First-principles data

Within HSE, Cr7P6O24 (space group P-1, #2) is found to have a calculated minimum direct band gap of 2.17 eV.

SrIn6Sn5 intermetallic (space group Immm, #71) was studied in r²SCAN, where its interband contribution to ε2 at 3 eV equals 9.4 and its interband contribution to ε2 at 5 eV equals 1.8.

Within r²SCAN, Sr4Ag3In intermetallic (space group Pmm2, #25) is found to have a volume-specific absorption cross-section σ_abs/V of a small sphere in H₂O (400–700 nm) of 43 μm²/μm³ and a volume-specific absorption cross-section σ_abs/V of a small sphere in H₂O (700–1350 nm) of 6.6 μm²/μm³.

ZrMn2Ga5 intermetallic (space group I4/mmm, #139) was studied in r²SCAN, where its unscreened Drude plasma energy equals 3.75 eV, its minimum Drude plasma frequency over polarization directions equals 2.84 eV, its lowest plasmon energy equals 15.28 eV, its αs (opaque sample) equals 43 %, its daylight transmission at 10 nm thickness equals 17 % and its width of the hyperbolic frequency range equals 0.00 eV.